DFT results

PBEsol run on Sc4CSe2S in Cmmm finished: incompressibility = 104 GPa
r2SCAN run on La4RuCu3 in Pmm2 finished: incompressibility = 54 GPa
PBEsol run on Ba2SnBi2 in Cmc21 finished: incompressibility = 27 GPa
rev-vdW-DF2 run on ordered In0.25Ga0.75S in Cm finished: incompressibility = 32 GPa